Simulation summary

CCSD(T)//PBE0-D3(BJ) run on gas-phase reaction Ir(Me-amd)(CO)2 + H2 → IrH(CO)2 + HMe-amd, Me-amd: N,N'-dimethylacetamidinato (remark: not checked against measurements) finished: reaction enthalpy ΔHr at T = 298 K = 179.3 kJ mol⁻¹
LC-ωPBE-D3(BJ)/SMD//B3LYP-D4 with no outer waters run on aqueous-phase complex formation step [TiF3(H2O)3]⁺ + F⁻ ⇄ [TiF4(H2O)2] + H2O (remark: the same calculation in ωB97M-V/SMD missed its lab check; the method's mean absolute error on like measurements is 8.8 log units) finished: binding constant expressed as log10 K at 25 °C = 25.2
r²SCAN+rVV10 run on Be-doped tetragonal (P42/nmc) ZrO2 with Be on 6.25% of cation sites and compensating vacancies on 3.12% of O sites, stress-free, one quasi-random Zr30Be2O62 cell (remark: not checked against measurements) finished: mean high-frequency relative permittivity = 4.93
DFT (r2SCAN) run on non-crystalline In–Ga–Zn oxide with [In]:[Ga]:[Zn] = 5:1:6, In atom (bonded to 6 O at 2.19 to 2.42 Å), defect-free, quenched sample 3 (remark: such values missed their lab check, which had only other elements; a learned potential made the glass) finished: ¹¹⁵In NMR quadrupolar coupling parameter C_Q = 108 MHz, electric field gradient asymmetry parameter = 0.84
rev-vdW-DF2 run on the reaction AlH2(N(CH3)3)* → AlH(N(CH3)3)* + H* on Cu(111) (remark: this method missed its lab check) finished: forward activation barrier from the adsorbed reactant = 0.13 eV
r²SCAN+rVV10 run on F-terminated Si(111) (one F per surface Si atom), etch step (*Si)SiF3 + H2O(g) → *SiH + SiF3(OH)(g) (H2O breaking the last Si-Si back bond; once the site has reacted with 2 F2), 1.15 nm² cell (remark: an adsorbed atom starts beneath the surface; may include the relief of strain in an etched pit; other bonds change too) finished: dipole moment change Δμz per cell (z pointing out of the surface, after minus before the step, any volatile product removed) = 0.10 e Å
r²SCAN-D4//ωB97X-D3(BJ) run on gas-phase dissociation Zr(CH2tBu)Cl3 → Zr(CH2tBu)Cl2 + Cl (remark: not checked against measurements) finished: bond dissociation energy at 0 K = 5.13 eV
transition-state theory on r²SCAN+rVV10 run on amorphous SiO2 with 4.1 OH per nm², HfCl4 adsorbed, 1.45 nm² cell (remark: not checked against measurements; one patch of a glass that a learned potential made; the slab has a lower form) finished: Arrhenius parameter Ea of molecular desorption at 250 °C = 1.21 eV, log10 of the pre-exponential factor for molecular desorption in s⁻¹ at 250 °C = 17.4, decadic logarithm of the molecular desorption rate constant in s⁻¹ at 150 °C = 3.0, decadic logarithm of the molecular desorption rate constant in s⁻¹ at 250 °C = 5.7, decadic logarithm of the molecular desorption rate constant in s⁻¹ at 350 °C = 7.6, decadic logarithm of the molecular desorption rate constant in s⁻¹ at 450 °C = 8.9
DD-RSH-CAM run on orthorhombic N2OSi2 [Cmc21, no. 36], Nb(Si) finished: distance between Nb and its nearest neighbor O in the -2 charge state = 1.83 Å, distance of the Nb atom from the lattice site, charge -2 = 0.66 Å, distance between Nb and its nearest neighbor O in the -3 charge state = 1.75 Å, distance of the Nb atom from the lattice site, charge -3 = 0.84 Å
HSE06 on r²SCAN geometries run on a-InGaZnO4 (low density, 5.53 g/cc), O atom (bonded to 1 Ga and 3 Zn at 1.93 to 2.36 Å), defect-free, quenched sample 5 (remark: such values missed their lab check; a learned potential made the glass) finished: ¹⁷O QCC (C_Q) = 3.75 MHz
binary-encounter-Bethe (BEB) theory on Hartree-Fock orbitals with an ωB97M-V threshold run on gaseous TiCp(OH)3, name: (cyclopentadienyl)trihydroxotitanium (remark: not checked against measurements; Hartree-Fock's electronic state may differ from DFT's) finished: total electron-impact ionization cross section Q_ion(10 eV) = 0.175 Å², total electron-impact ionization cross section Q_ion(12 eV) = 0.767 Å², total electron-impact ionization cross section Q_ion(15 eV) = 2.01 Å², total electron-impact ionization cross section Q_ion(20 eV) = 5.52 Å², total electron-impact ionization cross section Q_ion(30 eV) = 11.3 Å², total electron-impact ionization cross section Q_ion(50 eV) = 16.6 Å²
ωB97M-V//ωB97X-D3(BJ) run on gaseous HfBr3, name: hafnium tribromide (remark: not checked against measurements) finished: vertical ionization energy = 7.84 eV, adiabatic ionization potential = 7.61 eV, E(neutral) − E(anion) with both at the neutral equilibrium geometry = 1.34 eV, electron affinity E(optimized neutral) − E(optimized anion) = 1.38 eV, E(neutral) − E(anion) at the anion's equilibrium geometry = 1.48 eV